Hf-Al-Ti-O glass (cation ratio Hf:Al:Ti = 43:33:24); r²SCAN with HSE06's shift (remark: a learned potential made the glass); theoretical optical band gap Eg from the Tauc plot: 4.35 eV; real part of the refractive index at 633 nm: 2.049
Si-Ba-P-O glass (cation ratio Si:Ba:P = 54:34:12); r²SCAN with HSE06's shift (remark: a learned potential made the glass); theoretical optical band gap Eg from the Tauc plot: 6.43 eV; real part of the refractive index at 633 nm: 1.625
amorphous Hf91Zr9 oxynitride with 35% N; r²SCAN with HSE06's shift (remark: a learned potential made the glass); theoretical optical band gap Eg from the Tauc plot: 3.48 eV; real part of the refractive index at 633 nm: 2.393
Si-Al-Zr-O glass (cation ratio Si:Al:Zr = 51:37:12); r²SCAN with HSE06's shift (remark: a learned potential made the glass); theoretical optical band gap Eg from the Tauc plot: 5.76 eV; real part of the refractive index at 633 nm: 1.622
amorphous Si80Ca20 oxynitride with 44% N; r²SCAN with HSE06's shift (remark: a learned potential made the glass); theoretical optical band gap Eg from the Tauc plot: 5.25 eV; real part of the refractive index at 633 nm: 1.776
Si-Ca-P-O glass (cation ratio Si:Ca:P = 73:18:9); r²SCAN with HSE06's shift (remark: a learned potential made the glass); theoretical optical band gap Eg from the Tauc plot: 7.15 eV; real part of the refractive index at 633 nm: 1.521
Hf-Sr-O glass (cation ratio Hf:Sr = 57:43); r²SCAN with HSE06's shift (remark: a learned potential made the glass); theoretical optical band gap Eg from the Tauc plot: 5.35 eV; real part of the refractive index at 633 nm: 1.931
germanium-sulfur glass (44 at.% Ge and 56 at.% S); r²SCAN with HSE06's shift (remark: a learned potential made the glass; this method failed a lab check: Tauc gap, between like materials); theoretical optical band gap Eg from the Tauc plot: 1.39 eV